Simulation summary

When ZnSrCl$_4$ (I4$_1$/a) is calculated with SG4, the calculated band gap is 4.30 eV.
We ran DFT (PBEsol) on the scheelite-type VTmO$_4$(001) surface (5.5 Å film) and found that its electron affinity is 6.89 eV.
We ran PET-OMat-S (machine-learned potential) on Cu2Sb-type MnAlGe (P4/nmm) and found that its bulk modulus is 120 GPa.
When the Ga$_2$Au$_2$MgSr(10$\bar{1}$0) surface (P$\bar{3}$m1) (3.9 Å film) is calculated with DFT (r2SCAN), the mean distance to the nearest neighbour is 2.675 Å, the distance between the film's outermost nuclei is 3.007 Å and the shortest distance between two atoms is 2.470 Å.
When Ta$_4$VHfSi$_4$ (P4/m) is calculated with DFT (LDA) (remark: doubtful: it includes the strain energy of another functional's geometry), the energy of mixing from VTa2Si2 and HfTa2Si2 in the P4/mbm structure is 22.51 meV/atom.
We ran HSEsol on MgSc5Cu6 (Immm) and found that its calculated band gap is 0.00 eV.
When a thin film exposing the (110) face of Ru$_2$WSi (about 8 Å thick (on the ordered crystal's own axes), with Fe for the outermost Ru) is calculated with HISS, the net magnetic moment is 0.51 μB per atom.
When a neutral Ag vacancy in Au2AgAl (P4/mmm) (32-atom cell) is calculated with SCAN+rVV10, the density of states within about 0.4 eV of the Fermi level is 0.275 states/eV per atom.
We ran hybrid DFT (HSE06) on the La$_3$GeS$_2$(001) surface (Immm) (6.3 Å film) and found that its work function is 2.10 eV.
When zinc incorporated on the lithium sublattice in Nb$_4$LaLi$_3$O$_{12}$ (Im$\bar{3}$) (1 in 6) is calculated with DFT (PBEsol), the density of states within about 0.4 eV of the Fermi level is 0.238 states/eV per atom.
When a neutral silver antisite on the gold site in AgAuS$_4$ (P2/c) (24-atom cell, from the pure elements) is calculated with optB86b-vdW (remark: doubtful: it includes the strain energy of another functional's geometry), the formation energy is 0.31 eV.
When the (100) surface of BaY2O2 (I4/mmm) (7.9 Å film) is calculated with DFT (r2SCAN), the density of states within about 0.2 eV of the Fermi level is 0.746 states/eV per atom.
We ran DFT (PBEsol) on a neutral copper antisite on the zirconium site in Cu$_2$ZrCa (P4/mmm) (32-atom cell) and found that its density of states within about 0.4 eV of the Fermi level is 0.770 states/eV per atom.
We ran DFT (r2SCAN) on zinc incorporated on the gallium sublattice (site 2 of 2) in Ga$_2$In$_3$As$_4$Sb (R3m) (1 in 8) and found that its lattice constant a is 4.238 Å, its lattice constant c is 52.71 Å, its mean distance from the doped site to its 4 nearest neighbours is 2.509 Å and its change in volume per atom is -0.579 %.
When Ni$_2$Nb$_3$ (I4/mmm) is calculated with DFT (r2SCAN), the density of states within about 0.2 eV of the Fermi level is 0.874 states/eV per atom.
We ran hybrid DFT (HSE06) on lithium incorporated on the zinc sublattice in Ga$_2$ZnSSe$_3$ (P1) (1 in 5) (remark: doubtful: it includes the strain energy of another functional's geometry) and found that its substitution energy is 0.81 eV.